Computed values

1. clean W(110) surface, reaction MoCl5 → MoCl4* + Cl* at a full inhibitor layer of phenol (bound by phenol → C6H5O* + ½ H2; 2.7 per nm²), less one molecule per cell,, cell footprint 1.48 nm², gas pressure set to 10 Pa: transition-state theory on optB88-vdW//r2SCAN+rVV10 (remark: not checked against measurements; with estimated vibrations) log10 of the rate constant from the adsorbed state in s⁻¹ at 400 °C 11.9
2. NH-functionalized TiN(111) with all sites of the next N plane taken by NH, reaction N-H* + MoOCl4 → N-MoOCl3* + HCl, surface cell area 0.93 nm²: optB88-vdW//r2SCAN+rVV10 (remark: not checked against measurements) ΔEr for non-interacting reactants going to non-interacting products -0.69 eV, overall reaction energy, separated reactants to separated products (annealed surface) -1.27 eV
3. a-HfO2 (6.7 OH/nm²), reaction C2H5* + H2O → C2H6O + H* at a full inhibitor layer of iodoethane (bound by EtI → C2H5* + I*; 1.7 per nm²), cell footprint 1.19 nm², gas pressure set to 10 Pa: transition-state theory on rev-vdW-DF2//r2SCAN+rVV10 (remark: r2SCAN+rVV10 missed its lab check on layers' densities and losses; one patch of a glass that a learned potential made; other bonds change too) log10(r_net / s⁻¹) per site at 150 °C, competing reactions neglected -13.0, log10(r_net / s⁻¹) per site at 250 °C, competing reactions neglected -10.4, log10(r_net / s⁻¹) per site at 350 °C, competing reactions neglected -8.6, log10(r_net / s⁻¹) per site at 450 °C, competing reactions neglected -7.2
4. clean Ru(0001) surface, reaction Ru(EtCp)(dmpd) → C14H19Ru* + H* (by C-H scission; Ru(EtCp)(dmpd) = (2,4-dimethylpentadienyl)(ethylcyclopentadienyl)ruthenium) at a full inhibitor layer of ethanol (bound by EtOH → C2H5O* + ½ H2; 5.7 per nm²), surface cell area 1.57 nm²: r2SCAN+rVV10 (remark: not checked against measurements; the inhibitors move aside, over an unknown barrier) final-state energy with products adsorbed, relative to reactants at infinite separation 0.60 eV
5. clean Cu(110) surface, MoCl5 adsorbed on a full inhibitor layer of aniline (bound by aniline → C6H6N* + ½ H2; 3.7 per nm²), less one molecule per cell,, surface cell area 1.08 nm²: r2SCAN+rVV10 (remark: not checked against measurements) adsorption energy for molecular (undissociated) adsorption, negative if favourable -3.88 eV
6. a-SiO2 (4.1 OH/nm²), SiH2I2 adsorbed on a full inhibitor layer of (dimethylamino)trimethylsilane (bound by SiMe3(NMe2) + H* → SiC3H9* + C2H7N; 2.8 per nm²), surface cell area 1.45 nm²: transition-state theory on HSE06-D3(BJ)//r2SCAN+rVV10 (remark: not checked against measurements; one patch of a glass that a learned potential made; the slab has a lower form; with estimated vibrations) log10[k_des,mol (s⁻¹)] at 250 °C 12.4
7. amorphous Si3N4 with 4.3 F and 4.3 NH per nm², reaction N-H* + Ru(PhEt)(Et-chd) → N-Ru(PhEt)(Et-chd·H)* (Ru(PhEt)(Et-chd) = (1-ethyl-1,4-cyclohexadiene)(ethylbenzene)ruthenium), 1.16 nm² cell: r2SCAN+rVV10 (remark: this method missed its lab check on barriers; a lower path may exist; its edge-sharing tetrahedra may be unusually reactive; one patch of a glass that a learned potential made; the saddle may be that of another motion; the slab has a lower form) TS energy relative to separated reactants 0.73 eV
8. clean Mo(110) surface, reaction Ru(cymene)(chd) → Ru(chd)* + cymene* (Ru(cymene)(chd) = (1,3-cyclohexadiene)(p-cymene)ruthenium), surface cell area 1.12 nm²: optB88-vdW//r2SCAN+rVV10 (remark: r2SCAN+rVV10 missed its lab check on barriers; a higher saddle may lie on the way; crowded by its periodic images) TS energy relative to separated reactants -2.62 eV
9. OH-terminated a-MoO3 (4.1 OH/nm²) as a model for molybdenum native oxide, reaction Ru(EtCp)2 → C14H17Ru* + H* (by C-H scission; Ru(EtCp)2 = bis(ethylcyclopentadienyl)ruthenium) at a full inhibitor layer of pyridine (bound by pyridine → C5H4N* + H*; 2.0 per nm²), less one molecule per cell,, surface cell area 1.46 nm²: r2SCAN+rVV10 (remark: not checked against measurements; one patch of a glass that a learned potential made) final-state energy with products adsorbed, relative to reactants at infinite separation 0.47 eV